First-principles data

Calculations on tin at the arsenic position (Sn_As) in ordered ThAs₀.₂₅P₀.₇₅ (#229) (1/4 substitution) with AM05 yield a D(E) averaged from about 0.4 eV below to about 0.4 eV above EF of 0.746 states/eV per atom.

With PET-OMAD-S (machine-learned potential), we obtain for ordered Hg₀.₇₅Zn₀.₂₅Se₀.₂₅S₀.₂₅Te₀.₅ (#8) a bulk modulus B of 48 GPa.

With DFT-PBEsol, we obtain for the neutral selenium vacancy (V_Se) (site 3 of 3) in a sheet of Ga₆TeSe₅ (simulation box of 36 atoms) a computed largest Eg near the Fermi energy of 0.803 eV and a computed gap between the highest occupied and lowest unoccupied levels of 0.803 eV.

Calculations on the (11-20) surface of MgZnO2 (R-3m) (6.0 Å film) with r2SCAN+D3(BJ)-ATM yield an IP of 5.0 eV.